Calculated properties

At the ωB97M-V/SMD//B3LYP-D4 level, the first transition state in the aqueous oxidation of the Si-Si bond of Si(OH)3-Si(SiH3)(GeH3)2 (a cluster model of SiGe) by H2O2 (3 further explicit waters, etchant at 1 mol/L, multistep oxidation; at this point: Si-O forms and H transfer) shows a Wiberg bond order between the central Si and the leaving Si of 0.83, a net atomic charge of the silicon centre from intrinsic atomic orbitals of 1.56 e, a charge of the departing Si atom in the intrinsic atomic orbital basis of -0.19 e and a Wiberg index for the partially formed Si-O bond of 0.35.